We ran G0W0@r2SCAN on Ti5Al4MgN10 in #156 (start: r²SCAN) and found that its G0W0 quasiparticle weight at the Fermi level (r2SCAN starting point) is 0.65, its G0W0 band narrowing at the Fermi level (r2SCAN starting point) is 0.00 % and its width of the occupied bands in r²SCAN-based single-shot GW is 10.08 eV.
We ran G0W0@r2SCAN on SbI2 in #227 (start: r²SCAN) and found that its G0W0 quasiparticle weight at the Fermi level (r2SCAN starting point) is 0.60, its G0W0 band narrowing at the Fermi level (r2SCAN starting point) is 1 % and its width of the occupied bands in r²SCAN-based single-shot GW is 0.71 eV.